Simulation summary

crystal & symmetry & theory & result \\
\hline
CdCsI3 & Pm-3m, #221 & DFT-r2SCAN & compression modulus 22 GPa \\
Cu2InAlO4 & R-3m & LDA+U & CBM effective mass 0.48 m₀ \\
NbWZrC3 & P3m1, #156 & PET-OMAD-S (machine-learned potential) & compression modulus 282 GPa \\
InS & P63mc, #186 & DFT-r2SCAN & average Fermi velocity 4.125 10⁵ m/s; relative total energy (I4/mcm phase taken as zero) 182.4 meV per atom \\